Neutral V$_\text{B}$ in B$_3$Be$_3$F$_4$NaO$_9$Sr$_3$ in R3m (46-atom host supercell, chemical potentials taken from the elemental phases) was studied in DFT-PBEsol (remark: doubtful: the run may have ended in a false, metastable or unconverged electronic or spin state), where its energy of formation equals 10.8 eV. The (100) surface plane of BaZnO$_2$ (barium zincate) in Pna2$_1$ (slab thickness = 6.3 Å) was studied in DFT (r2SCAN), where its electron affinity (EA) equals 1.0 eV. Within MACE-MPA-0 (machine-learned potential), BaIrNiSi$_2$ (100) in I$\bar{4}$m2 (slab thickness = 4.0 Å) is found to have a surface energy γ of 1.0 J m⁻². The (010) surface of TaMoSi in Ima2 (6.0 Å film) was studied in vdW-DF-cx (remark: doubtful: it includes the strain energy of another functional's geometry), where its surface energy γ equals 3.3 J m⁻². Within DFT (r2SCAN), Al$_3$As$_2$InP$_2$ (010) in Cm (slab thickness = 8.0 Å) is found to have an ionization potential of 5.7 eV. Within HSEsol, an ultrathin sheet of CrCl$_3$ (chromium(III) chloride) is found to have a largest local magnetic moment (spin contribution) of 2.953 Bohr magnetons. Pb$_\text{Al}$ (site 3 of 4) in Al$_2$GaN$_2$P in P3m1 (1 out of 16) was studied in DFT (LDA) (remark: doubtful: it includes the strain energy of another functional's geometry), where its substitution energy E$_{sub}$ equals 3.5 eV. Within DFT-PBEsol, Se$_3$Sn$_2$Sr in P$\bar{3}$m1 (remark: doubtful: the gap is so narrow that the bands may be inverted) is found to have a reciprocal of the direction-averaged inverse hole effective mass of 0.178 m_0. Within r2SCAN+D3(BJ), Ga$_4$In$_2$S$_3$Se$_2$Te in Cm is found to have a density of 4.793 g cm⁻³, an average nearest-neighbour interatomic distance of 2.443 Å, a lattice constant a of 16.77 Å, a cell length b of 3.809 Å, a unit-cell edge length c of 9.980 Å and an angle between the a and c axes of the conventional cell of 104.7 °. ErMg$_2$ Laves phase (10$\bar{1}$0) (slab thickness = 5.3 Å) was studied in PET-OMat-S (machine-learned potential), where its surface energy γ equals 0.8 J m⁻². Au$_6$Co$_2$Ga$_6$Ni in R3 was studied in BEEF-vdW, where its density of electronic states g(E) within roughly 0.4 eV on either side of the Fermi level equals 0.596 states/eV per atom. CFFrO$_3$Pb (11$\bar{2}$0) in P$\bar{6}$m2 (slab thickness = 8.1 Å) was studied in N12-SX (remark: doubtful: the cells may differ in a second way, such as a distortion that only some of them made, so their differences needn't come from the stated change), where its computed smallest valence-to-conduction band gap at the same k-point equals 4.906 eV. Within r2SCAN+SOC, Ca substituting for Mg (10-fold site) in BaMg8Al4 in I4/mmm (1 in 32) is found to have a density of electronic states g(E) within roughly 0.4 eV on either side of the Fermi level of 0.383 states/eV per atom. Rh$_\text{Ru}$ in F$_6$NaRu in R$\bar{3}$ (1 out of 4) was studied in hybrid DFT (HSE06) (remark: doubtful), where its computed widest band gap in the vicinity of the Fermi level equals 2.169 eV. Ba$_2$MgSi$_2$Sr in Pmc2$_1$ was studied in MACE-MPA-0 (machine-learned potential), where its ΔE$_f$ equals -0.3 eV per atom. Within SCAN+rVV10, neutral Al$_\text{Au}$ in AlAuHf in P$\bar{6}$m2 (calculated in a cell of 36 atoms) is found to have a density of electronic states g(E) within roughly 0.4 eV on either side of the Fermi level of 0.451 states/eV per atom.